Simulation summary

compound  method  remark  ideal fracture energy referenced to plain, relaxed crystal surfaces [J/m^2]
(31$\bar{4}$4) twin boundary of hexagonal close-packed Ti  r2SCAN meta-GGA  not checked against measurements; r2SCAN puts another bulk phase lower; may depend on the cell's size  3.35